* Cs2Rb2NiPdSe4 [Pmm2]: r2SCAN formation energy -0.99 eV atom⁻¹
* Pb4SSe2Te [P-4m2]: MACE-MPA-0+D3(BJ) (machine-learned potential) (remark: doubtful: it relaxed to a cell whose proportions differ from the given one's by over 8%) formation energy -0.27 eV atom⁻¹
* La2GaNiO6 [R-3]: PBEsol formation energy -2.51 eV atom⁻¹
* Nb<sub>2</sub>Na<sub>2</sub>Se<sub>3</sub>Te [#156]: mBEEF formation energy -0.96 eV atom⁻¹